Computed values

LuVO<sub>4</sub> (I4<sub>1</sub>/amd, #141), temperature: 300, grain: 50; Boltzmann equation in PET-MAD, on a structure that the potential relaxed and DFT didn't; MLIP-BTE fraction of phonon thermal conductivity arising from intermode tunneling at room temperature 5.78 %; fractional four-phonon scattering rate Γ<sub>4</sub>/Γ<sub>tot</sub> of heat-carrying phonons at room temperature from the Boltzmann transport equation (BTE) using an ML interatomic potential 6.9 %; Λ at κ<sub>cum</sub>/κ<sub>L</sub> = 0.5 (MLP-based phonon BTE, 300 K) 25.4 nm; lattice thermal conductivity along the a axis at room temperature from the Boltzmann transport equation with a machine learning interatomic potential 5.77 W m⁻¹ K⁻¹; MLIP-based phonon thermal conductivity in the b direction at room temperature from Boltzmann transport theory 5.77 W m⁻¹ K⁻¹; κ<sub>L</sub> along c at room temperature (MLIP-BTE) 8.35 W m⁻¹ K⁻¹ [experiment: thermal conductivity 9.77 W/(m K) (zircon type, along c), thermal conductivity 8 W/(m K) (single crystal, along c, undoped, approximate literature average)]
ZrSn3O8 (Immm), temperature: 300; Boltzmann equation in PET-MAD, on a structure that the potential relaxed and DFT didn't; MLIP-BTE fraction of phonon thermal conductivity arising from intermode tunneling at room temperature 2.00 %; fractional four-phonon scattering rate Γ<sub>4</sub>/Γ<sub>tot</sub> of heat-carrying phonons at room temperature from the Boltzmann transport equation (BTE) using an ML interatomic potential 4.0 %; Λ at κ<sub>cum</sub>/κ<sub>L</sub> = 0.5 (MLP-based phonon BTE, 300 K) 61.3 nm; lattice thermal conductivity along the a axis at room temperature from the Boltzmann transport equation with a machine learning interatomic potential 24.01 W m⁻¹ K⁻¹; MLIP-based phonon thermal conductivity in the b direction at room temperature from Boltzmann transport theory 24.25 W m⁻¹ K⁻¹; κ<sub>L</sub> along c at room temperature (MLIP-BTE) 36.90 W m⁻¹ K⁻¹
Mo<sub>3</sub>Ga<sub>2</sub>As<sub>8</sub> (P-6m2, #187), temperature: 300; Boltzmann equation in PET-MAD, on a structure that the potential relaxed and DFT didn't; MLIP-BTE fraction of phonon thermal conductivity arising from intermode tunneling at room temperature 1.63 %; fractional four-phonon scattering rate Γ<sub>4</sub>/Γ<sub>tot</sub> of heat-carrying phonons at room temperature from the Boltzmann transport equation (BTE) using an ML interatomic potential 8.0 %; Λ at κ<sub>cum</sub>/κ<sub>L</sub> = 0.5 (MLP-based phonon BTE, 300 K) 46.7 nm; lattice thermal conductivity along the a axis at room temperature from the Boltzmann transport equation with a machine learning interatomic potential 12.03 W m⁻¹ K⁻¹; MLIP-based phonon thermal conductivity in the b direction at room temperature from Boltzmann transport theory 12.03 W m⁻¹ K⁻¹; κ<sub>L</sub> along c at room temperature (MLIP-BTE) 6.19 W m⁻¹ K⁻¹
ZnBeO<sub>2</sub> (P-4m2, #115), temperature: 300, grain: 20; Boltzmann equation in PET-MAD, on a structure that the potential relaxed and DFT didn't; MLIP-BTE fraction of phonon thermal conductivity arising from intermode tunneling at room temperature 0.41 %; fractional four-phonon scattering rate Γ<sub>4</sub>/Γ<sub>tot</sub> of heat-carrying phonons at room temperature from the Boltzmann transport equation (BTE) using an ML interatomic potential 4.8 %; Λ at κ<sub>cum</sub>/κ<sub>L</sub> = 0.5 (MLP-based phonon BTE, 300 K) 60.2 nm; lattice thermal conductivity along the a axis at room temperature from the Boltzmann transport equation with a machine learning interatomic potential 43.25 W m⁻¹ K⁻¹; MLIP-based phonon thermal conductivity in the b direction at room temperature from Boltzmann transport theory 43.25 W m⁻¹ K⁻¹; κ<sub>L</sub> along c at room temperature (MLIP-BTE) 33.55 W m⁻¹ K⁻¹